DFT results

| formula | symmetry | system | functional | remark | formation enthalpy [eV] |
|---|---|---|---|---|---|
| Ta8Cr | I4/mmm | neutral Ta vacancy (8-fold site), 27-atom cell, Ta-rich | PET-OMAD-S (machine-learned potential) | - | 2.81 |
| Pd2InF8 | C2/m | neutral H interstitial, 33-atom cell, from the pure elements | hybrid DFT (HSE06) | doubtful: it includes the strain energy of another functional's geometry | -1.39 |
| monoclinic MoNi₄Ru₃ | Cm | point defect V_Ru⁰ (next to 3 Mo, 3 Ni and 6 Ru), 24-atom cell, from the pure elements | DFT (r2SCAN) | - | 1.58 |
| orthorhombic S₂Se₆TaW₃ | Pmm2 | point defect V_W⁰ (site 2 of 3), 24-atom cell, from the pure elements | vdW-DF2 | doubtful: it includes the strain energy of another functional's geometry | 2.99 |
| tetragonal GeSi₇ | P4̄m2 | point defect Geᵢ⁰, 64-atom cell, Ge-rich | DFT (r2SCAN) | doubtful | 4.35 |
| Ti2CGe MAX phase | P63/mmc | neutral C vacancy, 32-atom cell, from the pure elements | DFT (r2SCAN) | doubtful | 3.25 |
| monoclinic Al₂Ga₅InP₈ | Pm | point defect Al_Ga⁰ (site 1 of 5), 32-atom cell, from the pure elements | PET-OMAD-S (machine-learned potential) | - | -0.34 |
| Ca4SnP | P4/mmm | neutral Ca-on-Sn antisite, 24-atom cell, from the pure elements | rev-vdW-DF2 | doubtful: it includes the strain energy of another functional's geometry | 5.13 |
| monoclinic As₂GaLiO₇ | C2 | point defect V_O⁰ (site 1 of 4), 33-atom cell, from the pure elements | SevenNet-0+D3(BJ) (machine-learned potential) | - | 2.83 |
| hexagonal HfMoN₂ | P6̄m2 | point defect Hfᵢ⁰, 32-atom cell, from the pure elements | hybrid DFT (HSE06) | doubtful: it includes the strain energy of another functional's geometry | 3.68 |
| ZrIBr2 | Amm2 | neutral Br vacancy (site 1 of 3), 32-atom cell, from the pure elements | r²SCAN+rVV10 | - | 4.16 |
| chalcopyrite AlAs₂Ga | I4̄2d | point defect Ga_As⁰, 40-atom cell, from the pure elements | PET-OMat-S+D3(BJ) (machine-learned potential) | - | 2.48 |
| hexagonal Ga₃RuZr₂ | P6₃/mmc | point defect V_Ru⁰, 36-atom cell, from the pure elements | PET-MAD-S 1.6 (machine-learned potential) | - | 2.40 |
| orthorhombic CuO₆Pd₃ | Cmmm | point defect Cuᵢ⁰, 30-atom cell, from the pure elements | BEEF-vdW | doubtful: it includes the strain energy of another functional's geometry | 1.47 |
| trigonal PPd₆Sb₂ | P31m | point defect V_Pd⁰ (11-fold site), 27-atom cell, from the pure elements | AM05 | doubtful: it includes the strain energy of another functional's geometry | 0.73 |
| tetragonal Sc₂YZn | P4mm | point defect V_Sc⁰ (13-fold site), 32-atom cell, from the pure elements | hybrid DFT (HSE06) | doubtful: it includes the strain energy of another functional's geometry | 1.95 |